Computed values

According to DFT-r2SCAN, TbPtIn (space group P-62m) has a K0 of 111 GPa.
At the DFT-r2SCAN level, LiB(OH)4 (space group Pbca) shows a K0 of 41 GPa.
According to DFT-r2SCAN, NaDyPd6O8 (space group Pm-3) has a K0 of 181 GPa.
According to r2SCAN+rVV10, AlP3N3HBr4Cl6 (space group P-1) has a K0 of 9 GPa.
At the DFT-r2SCAN level, PrRu2Ge2 (space group I4/mmm) shows a K0 of 132 GPa.
At the DFT-r2SCAN level, LaYCu2O2S2 (space group P4mm) shows a K0 of 94 GPa.
According to DFT-r2SCAN, Ir2(SO4)3 (space group R-3) has a K0 of 79 GPa.
At the DFT-r2SCAN level, SrMg2Ir4Si4 (space group I-42m) shows a K0 of 150 GPa.
According to r2SCAN+rVV10, Ba2As2S5 (space group Pca21) has a K0 of 31 GPa.
At the DFT-r2SCAN level, Ti4SnC2S (space group P-6m2) shows a K0 of 160 GPa.
According to r2SCAN+U, NiPdO3 (space group R-3) has a K0 of 200 GPa.
At the DFT-r2SCAN level, Mn4Al13Si4 (space group F-43m) shows a K0 of 106 GPa.
At the DFT-r2SCAN level, ordered PbZr0.5Ti0.5O3 (space group R3m) shows a K0 of 130 GPa. When PbZr0.5Ti0.5O3 (alloy) is measured, the bulk modulus is 76 GPa (ceramic, sample possibly porous).
According to DFT-r2SCAN, MoNi4Pt4 (space group I4/mmm) has a K0 of 235 GPa.
At the DFT-r2SCAN level, Mn2Pd4GaSn (space group R-3m) shows a K0 of 144 GPa.
According to DFT-r2SCAN, ZrPd2Al5 (space group I4/mmm) has a K0 of 130 GPa.
According to DFT-r2SCAN, LiEuGe2 (space group Pnma) has a K0 of 47 GPa.
According to r2SCAN+rVV10, C22H28N2O2S2 (space group C2) has a K0 of 12 GPa.
At the r2SCAN+rVV10 level, C10H8ClN3O2 (space group P-1) shows a K0 of 11 GPa.
At the DFT-r2SCAN level, SrPdSi (space group P213) shows a K0 of 75 GPa.
According to DFT-r2SCAN, Sr3Ni2Zn4 (space group C2/m) has a K0 of 43 GPa.
At the DFT-r2SCAN level, MgCoSn (space group Pnma) shows a K0 of 71 GPa.
At the DFT-r2SCAN level, TbHP4O12 (space group P21/c) shows a K0 of 37 GPa.
At the DFT-r2SCAN level, NdCr2Si2 (space group I4/mmm) shows a K0 of 97 GPa.